First-principles data

Calculations on a single Cs atom inserted into an amorphous SiN:H network with 20 at.% H (charge state +1, averaged over cells) with r2SCAN meta-GGA (remark: not checked against measurements; the glass is a bond-switching model; the guest binds to a flaw of the glass in some cells) yield a barrier to diffuse 10 Å from its lowest-energy site of 5.12 eV.

Calculations on a freestanding Hf0.5Zr0.5O2 membrane with (011) faces and 8 cation layers, derived from the polar oIII polymorph (Pca2_1) (polar axis [001], Hf planes alternating with Zr planes, O → 2 F substitution at a coverage of 2 per 37 Å² on each surface) with one-shot HSE06 on r2SCAN+rVV10 orbitals and geometries (remark: this method missed its lab check; the k-mesh can miss a band edge) yield an ionisation potential from the bulk valence band maximum at the positively polarised face of 9.57 eV and an E_vac − E_VBM(bulk) at the negative polar surface of 11.23 eV.

With DLPNO-CCSD(T)/CBS//B3LYP-D4 plus ωB97M-V/SMD solvation, we obtain for HF + In(OH)2(OGa(OH)2(H2O))(H2O) = GaF(OH)2(H2O) + In(OH)3(H2O) (aqueous, left to right) (pure water as a continuum only, non-dissociated solutes at 1 mol/L) (remark: checked against only a few measurements; the continuum hydrates HF too weakly) a reaction Gibbs energy Δ_rG at 25 °C of -7.7 kJ mol⁻¹.

With G0W0@PBEsol on r2SCAN+rVV10 geometries, we obtain for perovskite BaTiO3 ((111) film clamped to the lattice of SrRuO3, space group R3m) (remark: not checked against measurements) a theoretical bandgap of 4.08 eV.

Calculations on the reaction H2S → SH* + H* (dissociative adsorption) on unterminated amorphous InGaZnO4 (1.16 nm² supercell) with r2SCAN+rVV10 (remark: one patch of a glass that a learned potential made; charges from the smooth valence density) yield a total Bader charge of the atoms that came from the gas (with the products adsorbed) of 0.22 e.

With transition-state theory with Eckart tunneling on ωB97M-V//ωB97X-D3(BJ), we obtain for the formation of WH(O)(BH2O)Cl2 from WO2Cl2 and BH3 via gas-phase addition (remark: not checked against measurements; in ωB97M-V at 300 °C it's limited by collisions, so only an upper bound; overstated, as the saddle lies below the reactants; may be far slower at low pressure) a high-pressure-limit log₁₀(reaction efficiency per collision) at 100 °C of 0.0, a high-pressure-limit log₁₀(reaction efficiency per collision) at 200 °C of 0.0, a high-pressure-limit log₁₀(reaction efficiency per collision) at 300 °C of 0.0 and a high-pressure-limit log₁₀(reaction efficiency per collision) at 400 °C of 0.0.

Calculations on an O atom (bonded to 3 In and 1 Ga at 1.97 to 2.26 Å) in a-In–Ga–Zn–O with cation ratio In:Ga:Zn = 10:1:1 (defect-free quenched configuration #3) with r2SCAN meta-GGA (remark: such values missed their lab check; a learned potential made the glass) yield a ¹⁷O QCC (C_Q) of 1.58 MHz and an electric field gradient asymmetry parameter of 0.89.

Calculations on Co6MgGe6 (P6/mmm, no. 191) (at the r2SCAN equilibrium geometry) with LAK yield a ρ₀λ product along a (constant mean free path approximation) of 56.1 ×10⁻¹⁶ Ω m², a ρ₀λ product along c (constant mean free path approximation) of 6.72 ×10⁻¹⁶ Ω m² and a ρ×λ figure of merit (constant mean free path, from the isotropic average of the conductivity tensor) of 16.3 ×10⁻¹⁶ Ω m².

With transition-state theory with Eckart tunneling on PBE0-D3(BJ)//ωB97X-D3(BJ), we obtain for the homogeneous gas-phase protolytic reaction between SiHCl3 and (CH3)2NNH2 producing SiHCl2NHN(CH3)2 and HCl (remark: the same calculation in ωB97M-V missed its lab check on rates) a log₁₀ of the second-order rate constant (cm³ molecule⁻¹ s⁻¹) in the infinite-pressure limit at 100 °C of -21.3, a log₁₀ of the second-order rate constant (cm³ molecule⁻¹ s⁻¹) in the infinite-pressure limit at 200 °C of -20.1, a log₁₀ of the second-order rate constant (cm³ molecule⁻¹ s⁻¹) in the infinite-pressure limit at 300 °C of -19.3 and a log₁₀ of the second-order rate constant (cm³ molecule⁻¹ s⁻¹) in the infinite-pressure limit at 400 °C of -18.7.

Calculations on an added Cu atom in a-Si4O5N2 (q = -1 e, Fermi level in mid-gap, arithmetic mean over the global-minimum sites of the cells) with DD-PBE0 on r2SCAN geometries (remark: not checked against measurements; a learned potential made the glass) yield a solution energy relative to a free copper atom of -0.94 eV.

Calculations on the reaction Si-O + HF → Si-F + H-O of one molecule with one Si-O bond in Si4O5N2 with an amorphous structure (one bond chosen as representative, 1.61 Å long, coordination 2 O + 2 N at the attacked Si and 2 Si at the leaving O, angle at that O 167°) with r2SCAN on r2SCAN+rVV10 geometries (remark: barely checked against measurements; a learned potential made the glass; other bonds change too; probably about 0.2 eV too low, to judge by coupled cluster on molecules; a higher saddle may lie on the way) yield an E_TS (vs. free gas + empty glass) of 1.21 eV and a ΔE‡ relative to the molecule's lowest minimum beside the bond of 1.47 eV.

Calculations on an As(i) center in zinc blende gallium monoarsenide (ground-state configuration in each charge state) with HSE06 hybrid DFT yield a formation energy change ΔE_form at the VBM for defect charge +1 and a -1.5% hydrostatic change in cell volume of 206 meV, a formation energy change ΔE_form at the VBM for defect charge +1 and a +1.5% hydrostatic change in cell volume of -200 meV, a strain-induced change in formation energy of the defect in charge state +1 with the Fermi level at the valence band maximum, most favourable orientation, (001) biaxial strain of -2% of 111 meV, a strain-induced change in formation energy of the defect in charge state +1 with the Fermi level at the valence band maximum, most favourable orientation, (001) biaxial strain of +2% of -311 meV, a ΔE_form (-1% strain, uniaxial stress ∥ [110], q = +1, E_F at VBM, most stable orientation) of 60 meV and a ΔE_form (+1% strain, uniaxial stress ∥ [110], q = +1, E_F at VBM, most stable orientation) of -89 meV.

Calculations on gaseous RhCl(PF3)2 (name: chlorobis(trifluorophosphine)rhodium) with ωB97M-V without VV10//ωB97X-D3(BJ) yield a permanent dipole moment of 2.79 D.

With harmonic transition-state theory on optB88-vdW//rev-vdW-DF2, we obtain for the reaction AlCpCl2* → AlCpCl* + Cl* on Al-terminated Al3Ta(110) (remark: the same calculation in rev-vdW-DF2 missed its lab check on barriers) a log10 of the forward rate constant in s⁻¹ at 200 °C of 8.4, a log10 of the forward rate constant in s⁻¹ at 300 °C of 9.2, a log10 of the forward rate constant in s⁻¹ at 400 °C of 9.8, a log10 of the backward rate constant in site⁻¹ s⁻¹ at 300 °C and unit coverages of 12.8 and a log10 of the reactive sticking probability at 300 °C of 0.0.

Calculations on an O atom (bonded to 1 In, 1 Ga and 2 Zn; 2.79 Å from the defect) at interstitial H (charge -1; as H on metal; nearest metals Zn at 1.5 Å, Zn at 1.9 Å, Zn at 2.3 Å, In at 2.7 Å and Zn at 3.3 Å) in a-In–Ga–Zn–O with cation ratio In:Ga:Zn = 2:1:2 with r2SCAN meta-GGA (remark: not checked against measurements; a learned potential made the glass; usually not the lowest form at this charge; includes a lasting rearrangement of the glass; without the cell's charged background, about 0.2 eV higher per unit of positive charge; with the core hole its sign may differ) yield an initial-state chemical shift of the O 1s binding energy from its mean in the defect-free film of 0.18 eV and an O 1s BE shift (initial state only, same atom, defective minus pristine) of -0.18 eV.

Calculations on the Va(Al)–Si(Al) pair in wurtzite aluminium nitride (P6_3mc, no. 186) (ground-state configuration in each charge state) with r2SCAN meta-GGA (remark: not checked against measurements) yield a (−2/−1) double acceptor level above the valence band of 2.00 eV, a pressure derivative of the (-1/-2) level position above the valence-band maximum of 6 meV/GPa and a pressure dependence of the (-1/-2) level depth below E_C, d(E_C − E_T)/dP of 36 meV/GPa.

With HSE06 + transition-state theory with a kT/h prefactor, we obtain for O vacancy in the vicinity of the a-SiO2/a-HfO2 interface (1.2 Å into the amorphous HfO2 from interface 1, total charge +1, reaction: H in the O vacancy → the vacancy + H on a nearby anion) (remark: one path at one site in one model; not checked against measurements) a log10 k_f (k_f in s⁻¹, ZPE-corrected) at 125 °C of -25.2 and a log10 k_f (k_f in s⁻¹, ZPE-corrected) at 400 °C of -9.4.

Calculations on the aqueous cleavage of the Si-O bond of Si((CH2)3NH2)(OH)2-OSiH3 (a cluster model of a low-k film or a silane's monolayer) by HF with H3O⁺ (with 3 extra water molecules treated explicitly, 1 mol L⁻¹ preassembled etchant, via an associative pathway) with ωB97M-V/C-PCM//B3LYP-D4 (remark: this method missed its lab check; in ωB97M-V/SMD it lies below a neighboring minimum, so is no barrier from that side) yield a free energy of the hydrogen-transfer transition state TS2 with respect to the isolated reactants at 25 °C of -26.9 kJ mol⁻¹.

Calculations on a C atom (in C5H8O2; bonded to H and 2 C) of reacted acetylacetone (enol) (inserted into a surface Si-Si bond) on Si(100)-(2×1) with every dimer capped by one NH2 and one H, the NH2 groups aligned on one side of the row (coverage 0.85 × 10¹⁴ cm⁻²) with PBEsol ΔSCF on r2SCAN+rVV10 geometries (remark: other products may be lower) yield a C 1s BE (vs. E_vac of the adsorbate-free surface, one-point calibration to experiment) of 288.28 eV.

Calculations on a C atom (bonded to 3 H and Si; one of 2 alike) of intact adsorbed SiMe2(NMe2)2 on hydroxylated m-ZrO2(-111) at a bridging OH coverage of 4.5 nm⁻² (coverage 0.75 × 10¹⁴ cm⁻²) with PBEsol ΔSCF on r2SCAN+rVV10 geometries (remark: its lab check passed, but had no case like this; a bond of the surface opens) yield a C 1s BE (vs. E_vac of the adsorbate-free surface, one-point calibration to experiment) of 289.59 eV.

Calculations on a Cl atom (bonded to Si, and to Mo of the surface) of intact adsorbed SiMe3Cl on bare Mo(110) (coverage 0.89 per nm²) with RPBE ΔSCF on r2SCAN+rVV10 geometries (remark: its lab check passed, but had no case like this; at best metastable, as a reacted form is lower) yield a Cl 2p3/2 BE (vs. E_F, one-point calibration to experiment) of 200.06 eV.

With rev-vdW-DF2, we obtain for Ru(Me-amd)2(CO) adsorbed on Ru(0001) (Me-amd: N,N'-dimethylacetamidinate) a Ru–C bond length in the adsorbate of 1.86 angstrom and a C–O bond length in the adsorbate of 1.17 angstrom.

With r2SCAN meta-GGA, we obtain for N-vacancy defect near the interface between Si4O5N2 and Si(001) (0.6 Å deep on the Si side of interface 1, 3 Si bonds at the site) (remark: one site in one model; the carrier is trapped on other atoms nearby; the same calculation in HSE06 missed its lab check) an effective Hubbard correlation energy U of the defect at charge 0 of 0.37 eV.

Calculations on the C11b WSi2 (334)[1-10] symmetric tilt grain boundary with RPBE (remark: not checked against measurements) yield an interfacial energy of the grain boundary of 1.893 J/m2.

Calculations on the gas-phase reaction Zr(N(CH3)2)4 + cyclo[OSiH2OSiH2] → Zr(OSiH2OSiH2N(CH3)2)(N(CH3)2)3 (second reactant: a molecular model of a siloxane ring of two Si; surface modeled: silica) with PBE0-D3(BJ)//ωB97X-D3(BJ) (remark: not checked against measurements; the new group bends back onto the metal, which a surface may not allow) yield a heat of reaction ΔH at 298 K of -193.6 kJ mol⁻¹.

Calculations on the gas-phase reaction AsMe2Cl → AsMe2 + Cl with CCSD(T)//PBE0-D3(BJ) yield a bond dissociation enthalpy (BDE) at 298 K of 329.0 kJ mol⁻¹.

Calculations on a van der Waals stack of two identically oriented BN monolayers in the Ab Bc arrangement (site order bottom to top, uppercase = anion, E_ext = D/ε0 along +z (up), fixed ions, ΔV = V_vac(top) − V_vac(bottom), bare E_ext drop excluded) with rev-vdW-DF2 (remark: not checked against measurements) yield a potential step ΔV under a vertical field of -2 V/nm of -705.2 mV, a potential step ΔV under a vertical field of -1 V/nm of -285.9 mV, a potential step ΔV under a vertical field of -0.4 V/nm of -34.4 mV, a potential step ΔV under a vertical field of 0 V/nm of 133.5 mV, a potential step ΔV under a vertical field of 0.4 V/nm of 301.3 mV and a potential step ΔV under a vertical field of 1 V/nm of 553.1 mV.

Calculations on gaseous SiF3(NEt2) (name: (diethylamino)trifluorosilane) with r2SCAN-D4//ωB97X-D3(BJ) (remark: not checked against measurements) yield an IE_v of 8.91 eV and an adiabatic ionization energy of 8.37 eV.

Calculations on the H2O/2OH defect from one additional water molecule in amorphous In-Ga-Zn-O (cation composition 1:1:4) (at a site beside a void where it rests at charge 0 as two hydroxyls, with O bonded to In at 2.12 Å, In at 2.23 Å, and O bonded to Zn at 1.97 Å, In at 2.20 Å, Zn at 2.43 Å, Fermi level at the conduction band minimum, against water vapour) with HSE06 hybrid DFT (remark: a learned potential made the glass; not checked against measurements, and a related check on crystals missed; without dispersion; one site in one model; includes a lasting rearrangement of the glass) yield a defect formation energy, q = 0 of -1.20 eV.

With r2SCAN+rVV10, we obtain for one Cl2 molecule in amorphous silicon oxycarbide with 9% C and no H (modelled as Si42C10O64) (remark: not checked against measurements; the glass is a bond-switching model; for the intact gas, which may also react with the glass) an insertion energy at the most favorable site (from the gas phase, negative when bound, median across 5 cells) of -0.65 eV and a ZPE-corrected solution energy at the most stable site (relative to the free gas, negative if bound, median of 5 cells) of -0.63 eV.

Calculations on the band of the antisymmetric N-C stretch of CH3 bonded to N (mixed with the rock of CH3 bonded to N; one mode per cell) at the reacting site after the step O-H* + SiMe3(NMe2) → O-SiMe2(NMe2)* + CH4 on amorphous SiO2 with 4.1 OH per nm² (1.5 nm² cell) with DFT (PBEsol) (remark: one small patch, and a learned potential made the glass; the product may have lower forms) yield a ⟨d⟩ of the stretching bonds of 1.473 angstrom.

With rev-vdW-DF2, we obtain for the Al(CH3)2ClI* fragmentation step giving Al(CH3)ClI* + CH3* on a θ-CuAl2(001) slab terminated by Al (remark: this method puts whole depositions too far uphill) a reaction energy E_rxn, non-interacting separate adsorbates of -0.27 eV.